Computed values

Mg2Cd3HgS6 (Cm), neutral S vacancy (next to 2 Cd, 1 Hg and 1 Mg), 36-atom cell, from the pure elements; LDA (remark: doubtful: it includes the strain energy of another functional's geometry); formation energy E_f 2.64 eV
trigonal tantalum tungsten carbide TaWC (P-3m1, No. 164), Nb replacing Ta (site 2 of 2), x_Nb = 25%; WC; DOS within ~0.4 eV of EF 0.362 states/eV per atom
tetragonal TaCo3 intermetallic (I4/mmm, No. 139), (1 0 0) slab, 5.4 Å thick film; PBEsol+DMFT; maximum PM-phase persistent d-shell moment 1.039 Bohr magnetons; instantaneous d-shell moment (maximum over sites) 1.675 Bohr magnetons; mass enhancement m*/m 2.203
orthorhombic Tm2Ni2Al intermetallic (Immm, No. 71); r²SCAN; computed bandgap energy 0.00 eV
monoclinic Cd3S3Te2Zn2 (Cm, No. 8); r2SCAN+D3(BJ)-ATM+SOC; hole eff. mass (directional harmonic avg.) 0.281 m₀
SrAgCu intermetallic, (11-20)-cut slab, thickness ≈ 11 Å, Au substituted for the outermost Ag; HISS; vacuum work function 3.07 eV
rhombohedral ClHSc (R-3m, No. 166), freestanding sheet, 1-layer-thick film; HSE06+D3(BJ); computed bandgap energy 0.00 eV
MoVS3Te (P3m1), Fe substituting for Mo (3-fold site), 1 in 6; HSE (remark: doubtful); total spin magnetic moment of the cell 8.002 Bohr magnetons; largest single-site spin moment (m_max) 3.276 Bohr magnetons
Ru5Ni3 (P-6m2), (11-20) surface, 6.6 Å film; GGA-PBEsol; surface energy 3.23 J/m^2
tetragonal TaAg4 intermetallic (I4/m, No. 87); SevenNet-0 (machine-learned potential); shear modulus (VRH average) 19.54 GPa; polycrystalline Young's modulus (Hill) 55.36 GPa; C11 137.8 GPa; C12 92.52 GPa; C13 106.8 GPa; C33 112.7 GPa
Mg3Ru2Ga3 (P-62m), Ni substituting for Ru, 1 in 6; WC; DOS within ~0.4 eV of EF 0.482 states/eV per atom
monoclinic B3C2NbZr5 (C2/m, No. 12); r²SCAN; mean nearest-neighbour (NN) distance of carbon for a coordination number of 6 2.348 Å; mean nearest-neighbour (NN) distance of boron for a coordination number of 6 2.384 Å
Nb2Mn3Ge (R-3m), Ta substituting for Nb, 6.25% Ta; GGA-PBEsol; unit-cell parameter a 4.815 Å; cell length c 11.96 Å; mean distance between the dopant and its 16 nearest neighbours 2.866 Å; volume change per atom 0.012 %
rhombohedral rubidium ruthenium chloride RbRuCl6 (R-3m, No. 166), F replacing Cl, 1/24 substitution; GGA-PBEsol; total spin magnetic moment of the cell 0.000 Bohr magnetons; largest single-site spin moment (m_max) 1.649 Bohr magnetons
hexagonal MoS6Se2W3 (P-6m2, No. 187); HSE; computed widest band gap in the vicinity of the Fermi level 0.591 eV; computed highest occupied to lowest unoccupied eigenvalue gap 0.591 eV
orthorhombic ClH2LiO (Pmma, No. 51), N replacing O, 1/8 substitution; BLYP; total spin magnetic moment of the cell 1 Bohr magnetons; largest single-site spin moment (m_max) 0.588 Bohr magnetons